Computed values

We ran PBEsol ΔSCF on r2SCAN+rVV10 geometries on a C atom (in C4H12NO3Si; bonded to 3 H and Si) of the adsorbed product of the step O-SiMe2(NMe2)* + O3 → O-SiMe(NMe2)(OOOMe)* (earlier: SiMe2(NMe2)2 binds at O-H and loses NMe2 as HNMe2) on α-cristobalite SiO2(101) with 4.9 single silanols per nm² (coverage 0.61 per nm²) (remark: not checked against measurements; the product may have lower forms) and found that its core-level C 1s binding-energy shift (relative to C bonded to 3 H and Si in gaseous SiMe2(NMe2)2) is 0.20 eV.

We ran r2SCAN ΔSCF on r2SCAN+rVV10 geometries on a C atom (bonded to 3 H and C) of intact adsorbed EtOH on clean a-Al$_{2}$O$_{3}$ slab (θ = 0.90 nm⁻²) (remark: not checked against measurements; one small patch, and a learned potential made the glass; at best metastable, as a reacted form is lower) and found that its core-level C 1s binding-energy shift (relative to C bonded to 3 H and C in gaseous EtOH) is 0.50 eV, its initial-state part of the C 1s shift (relative to C bonded to 3 H and C in gaseous EtOH) is 1.42 eV and its final-state (screening) part of the C 1s shift (relative to C bonded to 3 H and C in gaseous EtOH) is -0.92 eV.

We ran HSE06 ΔSCF on r2SCAN+rVV10 geometries on a C atom (in C2H5; bonded to 3 H and C) of reacted AlEt3 (split into C4H10Al (on Al and N) and C2H5 (on Al)) on clean (10$\bar{1}$0) surface of AlN (θ = 1.08 nm⁻²) (remark: not checked against measurements; other products may be lower) and found that its core-level C 1s binding-energy shift (relative to C bonded to 3 H and C in gaseous AlEt3) is -0.72 eV.

When a C atom (in C2H6GaO; bonded to 2 H, C and Ga) of the adsorbed product of the step O-GaEt2* + H2O → O-GaEt(OH)* + C2H6 (earlier: GaEt3 binds at O-H and loses Et as C2H6) on hydroxylated monoclinic HfO2(-111), with 2.3 terminal OH and 2.3 bridging OH per nm² (coverage 0.76 per nm²) is calculated with PBEsol ΔSCF on r2SCAN+rVV10 geometries (remark: not checked against measurements; the product may have lower forms), the core-level C 1s binding-energy shift (relative to C bonded to 2 H, C and Ga in gaseous GaEt3) is 0.08 eV.

When a C atom (bonded to 3 H and C; C-C 1.48 Å) of intact adsorbed acetylacetone (enol) on fluorinated anatase TiO$_{2}$(101) slab with F densities of 5.2 nm⁻² (terminal) and 5.2 nm⁻² (bridging) (θ = 0.86 nm⁻²) is calculated with HSE06 ΔSCF on r2SCAN+rVV10 geometries (remark: not checked against measurements; a bond of the surface opens), the core-level C 1s binding-energy shift (relative to C bonded to 3 H and C in gaseous Hacac, 1.49 Å from its heavy neighbour) is 1.01 eV.

When the complex formed by the H interstitial and a vanadium-for-Si substitution in 4H-SiC (space group P6$_{3}$mc) (4H polytype, charge +2, on the Si site with 4 C at 1.88 to 1.89 Å, atom: C with 1 H at 1.09 Å and 3 Si at 1.87 Å, 1.1 Å from the defect) is calculated with PBEsol ΔSCF on r2SCAN geometries (remark: such values missed their lab check; it made C-H's shift too negative), the core-level C 1s binding-energy shift (relative to the same site in the perfect crystal) is 0.88 eV and the core-level C 1s binding-energy shift (relative to the mean over C's sites in the perfect crystal) is 0.91 eV.

We ran r2SCAN ΔSCF on r2SCAN+rVV10 geometries on a C atom (bonded to 3 H and N; one of 8 alike) of intact adsorbed Zr(NMe2)4 on O-precovered Ru(0001) (0.25 ML, hcp sites, 2×2) (θ = 0.99 nm⁻²) (remark: not checked against measurements) and found that its core-level C 1s binding-energy shift (relative to C bonded to 3 H and N in gaseous Zr(NMe2)4, a mean over 8 such atoms, after adding the adsorbate-free surface's work function) is -1.06 eV, its initial-state part of the C 1s shift (relative to C bonded to 3 H and N in gaseous Zr(NMe2)4, a mean over 8 such atoms, after adding the adsorbate-free surface's work function) is 1.11 eV and its final-state (screening) part of the C 1s shift (relative to C bonded to 3 H and N in gaseous Zr(NMe2)4, a mean over 8 such atoms, after adding the adsorbate-free surface's work function) is -2.17 eV.

When a C atom (in CH3O; bonded to 3 H and O) of the adsorbed product of the step OH* + MeOH → OMe* + H2O on hydroxyl-covered wurtzite-type ZnO(0001) bearing 5.6 bridge-bonded OH groups per square nanometer (θ = 0.92 nm⁻²) is calculated with r2SCAN ΔSCF on r2SCAN+rVV10 geometries (remark: not checked against measurements; the slab has an unscreened polarization field; the product may have lower forms), the core-level C 1s binding-energy shift (relative to C bonded to 3 H and O in gaseous MeOH) is -2.68 eV, the initial-state part of the C 1s shift (relative to C bonded to 3 H and O in gaseous MeOH) is -0.89 eV and the final-state (screening) part of the C 1s shift (relative to C bonded to 3 H and O in gaseous MeOH) is -1.79 eV.

When a C atom (bonded to H and 2 C; one of 4 alike) of intact adsorbed benzotriazole on clean (100) surface of TiN (θ = 0.86 nm⁻²) is calculated with PBEsol ΔSCF on r2SCAN+rVV10 geometries (remark: not checked against measurements), the core-level C 1s binding-energy shift (relative to C bonded to H and 2 C in gaseous benzotriazole, a mean over 4 such atoms, after adding the adsorbate-free surface's work function) is -3.19 eV.

When a C atom (in C13H17HfO; bonded to 3 C and Hf; one of 2 alike) of reacted Hf(MeCp)2Me(OMe) (split into C13H17HfO (on O) and CH3 (on Cu)) on clean (111) surface of Cu$_{2}$O (θ = 0.81 nm⁻²) is calculated with PBEsol ΔSCF on r2SCAN+rVV10 geometries (remark: not checked against measurements; another termination may be more stable; the surface is metastable, as it has a lower form; includes a rearrangement of the slab; other products may be lower; less sure, as electrons probably drifted into a level that the hole pulls down), the core-level C 1s binding-energy shift (relative to C bonded to 3 C and Hf in gaseous Hf(MeCp)2Me(OMe)) is 0.00 eV.

When a C atom (bonded to H and 2 C; one of 3 alike) of intact adsorbed pyridine on amorphous Si3N4 with 4.3 NH2 and 4.3 NH per nm² (coverage 0.86 per nm²) is calculated with HSE06 ΔSCF on r2SCAN+rVV10 geometries (remark: not checked against measurements; one small patch, and a learned potential made the glass; the surface is metastable, as it has a lower form; less sure, as electrons probably drifted into a level that the hole pulls down), the core-level C 1s binding-energy shift (relative to C bonded to H and 2 C in gaseous pyridine, a mean over 3 such atoms) is -0.96 eV.

When a C atom (bonded to 3 Si at 1.77 to 1.78 Å; 2.1 Å from the defect's centre; 5.7 Å into the 4H-SiC from the interface at the C face (000-1) of 4H-SiC) (the higher in binding energy of 2 such) at a Si vacancy (charge -3; spin moment 1 μB; 6.4 Å into the 4H-SiC from the interface at the C face (000-1) of 4H-SiC) in a stack of SiO$_{2}$ on 4H-SiC(0001) and (000-1) is calculated with r2SCAN ΔSCF on HSE06 geometries (remark: atoms' shifts narrowly missed their lab check; one small model of the interface; the mean of any spin-split line), the core-level C 1s binding-energy shift (relative to the same atom without the defect) is -3.04 eV.

When a C atom (in C2H5Zn; bonded to 2 H, C and Zn) of the adsorbed product of the step ZnEt2 → ZnEt* + Et* on clean Cu(110) surface (θ = 0.93 nm⁻²) is calculated with PBEsol ΔSCF on r2SCAN+rVV10 geometries (remark: not checked against measurements; the product may have lower forms), the core-level C 1s binding-energy shift (relative to C bonded to 2 H, C and Zn in gaseous ZnEt2, after adding the adsorbate-free surface's work function) is -1.94 eV.

We ran r2SCAN ΔSCF on r2SCAN+rVV10 geometries on a C atom (in C2HCoO2; bonded to O and Co; one of 2 alike) of the adsorbed product of the step Si-H* + CoCp(CO)2 → Si-Co(CO)2* + CpH on Si(100)-(2×1), with one H on each dimer atom (coverage 0.85 per nm²) (remark: not checked against measurements; the product may have lower forms; less sure, as electrons probably drifted into a level that the hole pulls down) and found that its core-level C 1s binding-energy shift (relative to C bonded to O and Co in gaseous CoCp(CO)2) is -1.96 eV and its final-state (screening) part of the C 1s shift (relative to C bonded to O and Co in gaseous CoCp(CO)2) is -1.92 eV.

When a C atom (bonded to 3 H and O; one of 3 alike) of intact adsorbed SiPh(OMe)3 on clean Mo(110) surface (θ = 0.65 nm⁻²) is calculated with r2SCAN ΔSCF on r2SCAN+rVV10 geometries (remark: not checked against measurements), the core-level C 1s binding-energy shift (relative to C bonded to 3 H and O in gaseous SiPh(OMe)3, after adding the adsorbate-free surface's work function) is -0.77 eV, the initial-state part of the C 1s shift (relative to C bonded to 3 H and O in gaseous SiPh(OMe)3, after adding the adsorbate-free surface's work function) is 1.64 eV and the final-state (screening) part of the C 1s shift (relative to C bonded to 3 H and O in gaseous SiPh(OMe)3, after adding the adsorbate-free surface's work function) is -2.41 eV.

We ran HSE06 ΔSCF on r2SCAN+rVV10 geometries on a C atom (in C9H24HfN3; bonded to 3 H and N; one of 3 alike) of the adsorbed product of the step Si-H* + Hf(NEtMe)4 → Si-Hf(NEtMe)3* + HNEtMe on Si0.5Ge0.5(100)-(2×1), with one H on each dimer atom (coverage 0.82 per nm²) (remark: not checked against measurements; one random arrangement of the alloy; the product may have lower forms) and found that its core-level C 1s binding-energy shift (relative to C bonded to 3 H and N in gaseous Hf(NEtMe)4, a mean over 4 such atoms) is -0.51 eV.

When a C atom (bonded to 2 H and C, and to 3 W of the surface) of intact adsorbed C2H4 on clean W(110) surface (θ = 0.88 nm⁻²) is calculated with RPBE ΔSCF on r2SCAN+rVV10 geometries (remark: not checked against measurements), the core-level C 1s binding-energy shift (relative to C bonded to 2 H and C in gaseous C2H4, after adding the adsorbate-free surface's work function) is -1.51 eV.

We ran all-electron r2SCAN ΔSCF on r2SCAN+rVV10 geometries on a C atom (bonded to H and 3 C) of gaseous isobutane (isolated, in vacuum) and found that its core-level C 1s binding-energy shift (relative to C bonded to 4 H in gaseous CH4) is -0.20 eV.

We ran PBEsol ΔSCF on r2SCAN+rVV10 geometries on a C atom (in C8H25N4Zr; bonded to 3 H and N; one of 8 alike) of reacted Zr(NMe2)4 (turned into C8H25N4Zr (with H from the slab, on Ga and O)) on am-InGaZnO$_{4}$ with a surface OH concentration of 6.9 per nm² (θ = 0.86 nm⁻²) (remark: not checked against measurements; one small patch, and a learned potential made the glass; the surface is metastable, as it has a lower form; other products may be lower) and found that its core-level C 1s binding-energy shift (relative to C bonded to 3 H and N in gaseous Zr(NMe2)4, a mean over 8 such atoms) is -0.61 eV.